Simulation summary

| Crystal | Space group | System | experiment | Functional | Remark | Result |
|---|---|---|---|---|---|---|
| potassium sulfide (K₂S) | Fm3̄m, No. 225 | neutral K vacancy (V_K), potassium-rich, 24 atoms/cell | - | WC | doubtful: it includes the strain energy of another functional's geometry | formation energy 3.0 eV |
| SrBaNF | R3m, No. 160 | - | - | SevenNet-l3i5 (machine-learned potential) | - | formation energy -1.8 eV/atom |
| half-Heusler PtMnSb | - | (110) surface plane, 6.6 Å slab | - | r2SCAN meta-GGA | - | net magnetic moment 1.4 μB/atom |
| Sn5Ge3Si2 | Cm | Al substituting for Sn (next to 4 Sn), 1 in 15 | - | r2SCAN meta-GGA | - | density of states within about 0.4 eV of the Fermi level 0.101 states/eV per atom |
| barium manganese arsenide (BaMn₂As₂) | I4/mmm, No. 139 | neutral Mn vacancy (V_Mn), pure-element reservoirs, 25-atom supercell | - | PET-OMat-S (machine-learned potential) | - | formation energy 0.7 eV |
| 2H-lead iodide | - | 2D form, 2-layer-thick film | bulk PbI2 (P-3m1): band gap = 2.5 eV | HSE06@PBE | - | theoretical band gap 3.1 eV |
| MoTi₃CN | Imm2, No. 44 | (010) surface plane, 4.2 Å slab | - | PBE+rVV10L | - | work function 3.5 eV |
| beta-silicon nitride | - | (0001) surface plane, 5.9 Å slab | Si3N4 (phase not stated): mean surface energy = 1.8 J/m² (powder, clean, not oxidised) | PET-MAD-S 1.6+D3(BJ) (machine-learned potential) | - | surface energy 3.1 J/m2 |
| ZnPbO₂ | P4/nmm, No. 129 | neutral Zn vacancy (V_Zn), 32-atom host supercell | - | TPSS | doubtful: the moment doesn't fit the electron count, so bands are partly filled on this k-mesh | net spin moment of the cell 1.369 μB; largest spin moment on one atom 0.138 μB |
| YScAl4N6 | Pm | - | - | PET-MAD-S 1.6+D3(BJ) (machine-learned potential) | - | volume 10 Å³/atom |
| GaBN₂ | R3m, No. 160 | - | - | WC | - | theoretical band gap 2.8 eV |
| B35 iron germanide | - | (101̄0) surface plane, 7.2 Å slab | - | DFT (PBE) | - | work function 4.5 eV |